DFT results

Task: estimate the BEEF-vdW result for the rhombohedral AlAs4BGa2 (11-20) surface (space group R3m, No. 160) (d_slab = 3.9 Å).
Answer: EA 3.9 eV

Task: estimate the DFT (r2SCAN) result for the tetragonal BeCN2 (1 1 0) surface (space group I-42d, No. 122) (d_slab = 8.1 Å).
Answer: EA 1.8 eV